{"compound": "orthorhombic Rh1 Si1", "space_group": "Pnma", "system": "migration of the Br interstitial, kick-out configuration with Br in place of Si at the energy minimum, transport along the fastest axis [010], 1 bar Br₂ atmosphere, hypothetical dilute solution with no compound forming", "method": "RPBE + harmonic transition-state theory on rescaled r2SCAN geometries and vibrations", "remark": "not checked against measurements; the lowest interstitial has a host atom off its site, which may take a high barrier to reach; the small cell strains the interstitial, raising its energy; the small cell strains the saddle, raising its energy; a lower path may have been missed", "log₁₀ of the permeability Φ (atoms m⁻¹ s⁻¹) at 100 °C": -84.9, "log₁₀ of the permeability Φ (atoms m⁻¹ s⁻¹) at 400 °C": -39.3, "log₁₀ of the permeability Φ (atoms m⁻¹ s⁻¹) at 800 °C": -18.1}
{"compound": "CoSi", "space_group": "P213", "system": "N migration by the interstitial mechanism, under 1 bar each of NH3 and H2, as if the solution stayed dilute and no compound formed", "method": "r2SCAN+rVV10 + harmonic transition-state theory on rescaled r2SCAN geometries and vibrations", "remark": "not checked against measurements", "log₁₀ of the permeability Φ (atoms m⁻¹ s⁻¹) at 100 °C": -38.1, "log₁₀ of the permeability Φ (atoms m⁻¹ s⁻¹) at 400 °C": -10.7, "log₁₀ of the permeability Φ (atoms m⁻¹ s⁻¹) at 800 °C": 2.2}
{"compound": "hexagonal B2 Hf1", "space_group": "P6/mmm", "system": "migration of the Cl interstitial, fastest direction: [001], at 1 bar HCl and 1 bar H₂, dilute limit, compound formation neglected", "method": "r2SCAN + harmonic transition-state theory", "remark": "not checked against measurements", "log₁₀ of the permeability Φ (atoms m⁻¹ s⁻¹) at 100 °C": -177.4, "log₁₀ of the permeability Φ (atoms m⁻¹ s⁻¹) at 400 °C": -90.6, "log₁₀ of the permeability Φ (atoms m⁻¹ s⁻¹) at 800 °C": -50.3}
{"compound": "tetragonal Si2 W1", "space_group": "I4/mmm", "system": "migration of the S interstitial, direction of highest diffusivity, in the (001) plane, exposed to S₂ at 1 bar, treated as a dilute solid solution with no compound precipitation", "method": "r2SCAN+rVV10 + harmonic transition-state theory on rescaled r2SCAN geometries and vibrations", "remark": "not checked against measurements", "log₁₀ of the permeability Φ (atoms m⁻¹ s⁻¹) at 100 °C": -84.6, "log₁₀ of the permeability Φ (atoms m⁻¹ s⁻¹) at 400 °C": -39.2, "log₁₀ of the permeability Φ (atoms m⁻¹ s⁻¹) at 800 °C": -18.1}